Calculated properties

We ran DFT-r2SCAN on ScPtSi2 [#62] and found that its ΔEf is -0.90 eV/atom.

When YCo2SiC [#63] is calculated with DFT-r2SCAN, the ΔEf is -0.55 eV/atom.

We ran DFT-r2SCAN on HfZr5C5 [#12] and found that its ΔEf is -0.94 eV/atom.

When Ac3Pt8Au [#160] is calculated with DFT-r2SCAN, the K0 is 139 GPa.

We ran r2SCAN+rVV10 on the (102) surface of Ag2CdSiTe4 [#82] and found that its surface energy σ is 0.44 J m-2.

When TlTbCl4 [#15] is calculated with DFT-HSE06 (remark: 4f levels left out), the calculated smallest direct gap is 5.61 eV and the calculated band gap with SOC is 5.40 eV.

When LaIrO5 [#2] is calculated with DFT-r2SCAN (remark: the magnetic order is undecided), the total magnetic moment per atom is 0.00 μB/atom.

When Lu3CO2 [#15] is calculated with DFT-r2SCAN, the ΔEf is -2.38 eV/atom.